Computed values

1. ordered Mg0.5Zn0.5S0.75Te0.25 [#47]: HSE06 density of states within about 0.2 eV of the Fermi level 0.066 states/eV per atom
2. Pt2Sn3 [#11]: r²SCAN+rVV10 density of states within about 0.2 eV of the Fermi level 0.330 states/eV per atom